Simulation summary

According to OFR2, TiFeCuIn in F4̄3m (remark: not the ground state) has a calculated energy band gap of 0.00 eV.

At the DFT-PBEsol level, ordered Pd₄Sn₀.₅Ge₀.₅ in C2/m (remark: without LO-TO splitting) shows a highest phonon wavenumber at q = 0 (without LO–TO splitting) of 262 cm^-1.

At the DFT (r2SCAN) level, RbTlPdF3Br in Pm (+2% biaxial strain in the (001) plane) shows a d_max from Rb to its first coordination shell of 2.935 angstrom and an out-of-plane strain normal to (001) of -1.450 %.

According to hybrid DFT (HSE06), TaPdCu in P6̄m2 has a DOS near EF (about ±0.2 eV) of 0.566 states/eV per atom, an average vF of 6.098 10⁵ m/s, an arithmetic mean of the Voigt and Reuss shear moduli of 63.49 GPa, a Young's modulus (Voigt–Reuss–Hill average) of 172.3 GPa, an elastic tensor component C11 of 311.9 GPa and an elastic tensor component C12 of 181.1 GPa.

At the hybrid DFT (HSE06) level, ordered Zr₀.₅Ti₀.₅PtCuIn in P4̄m2 shows a mean atomic volume of 16.5 A^3/atom.

According to optB88-vdW, ordered Hf₀.₅Zr₀.₅GeO₄ in Cm (under 10 GPa pressure) has a calculated Eg (direct) of 4.190 eV.

According to rev-vdW-DF2, TiTaCo₂Si₂ in Amm2 (-3.6% (010) biaxial strain, out-of-plane dimension fixed) has a DOS near EF (about ±0.2 eV) of 0.745 states/eV per atom, an E_strain of 45.83 meV/atom and an average in-plane stress (σxx + σyy)/2 (tensile > 0) of -16.80 GPa.

At the rigid-ion Morse (force field) level, tetragonal rutile SnO₂ (+0.75% (100) biaxial strain) shows an E_strain of 1.348 meV/atom and an average in-plane stress (σxx + σyy)/2 (tensile > 0) of 2.394 GPa.